crystal, space group, functional, result
SrTiPd2, P4/mmm, r²SCAN, titanium 3d occupation number per atom 2.8; mean energy of the filled titanium 3d states measured from the Fermi level -2.14 eV; palladium 4d occupation number per atom 9.4; mean energy of the filled palladium 4d states measured from the Fermi level -3.38 eV
La6FeCl11, C2/m, r2SCAN+rVV10, magnetic moment per atom 0.0 μB per atom